DFT results

Calculations on a regular C-C bond with added 2 H near the interface of SiO2 on the polar faces of 4H-SiC (model 4) (1.1 Å into the 4H-SiC from interface 1, the Si face, (0001), of 4H-SiC against SiO2) with HSE06 (remark: one site in one model; the defect moves or rebonds away from this site; this method missed its lab check) yield a +2/0 CTL referenced to the 4H-SiC VBM of 0.42 eV.